Simulation summary

ZnO, layered hexagonal, buckling suppressed by constraint, Hf dopant on 2.08% and compensating V_cation on 2.08% of cation sites, zero external stress, random alloy modelled by one Zn46HfO48 SQS | r2SCAN (remark: not checked against measurements) | energy relative to the wurtzite phase 86.6 meV per formula unit